Calculated properties

Task: estimate the PET-OMat-S (machine-learned potential) result for Au₂Ni₃Sn₂ (#8).
Answer: lowest optical phonon at the zone centre (negative if imaginary) 67.95 cm⁻¹

Task: estimate the PET-OMat-S (machine-learned potential) result for HfCo₆Ge₃Si₃ (#187).
Answer: shear modulus (Hill average) 109.3 GPa, Young's modulus (Hill average) 274.1 GPa, elastic constant C11 314.3 GPa, elastic constant C12 98.97 GPa, elastic constant C13 100.4 GPa and elastic constant C33 464.5 GPa

Q: What does PBE give for ordered Ta₀.₅Nb₀.₅N (#174) (+2% uniaxial strain along [0001])?
A: The volume is 11.7 Å³ per atom.

Task: estimate the GW (G₀W₀@LDA) result for Sn2S3Se (P3m1).
Answer: calculated band gap 0.90 eV

Q: What does r2SCAN+D3(BJ) give for BiSbTe3 (P3m1) (+4.5% uniaxial strain along [11-20])?
A: The calculated smallest direct gap is 0.170 eV.

Q: What does PBEsol give for CePdGa₆ (#123) (-3% biaxial strain in the (100) plane, other dimensions held) (remark: doubtful: the average over energy may be far from the value at the Fermi level itself, and can even change the other way)?
A: The density of states within about 0.2 eV of the Fermi level is 0.714 states/eV per atom.

Q: What does PBEsol give for CrFeCo₄Ge₂ (#166) (+2% biaxial strain in the (0001) plane)?
A: The largest spin moment on one atom is 2.852 μB and the mean in-plane stress, positive in tension is 8.399 GPa.

Task: estimate the PBEsol result for In2Al5As7 (I-4m2) (+1.5% biaxial strain in the (110) plane).
Answer: lattice constant a 4.098 Å, lattice constant c 41.12 Å, density 4.277 g/cm³, mean distance to the nearest neighbour 2.501 Å, shortest distance from As to its first shell of neighbours 2.476 Å and longest distance from As to its first shell of neighbours 2.620 Å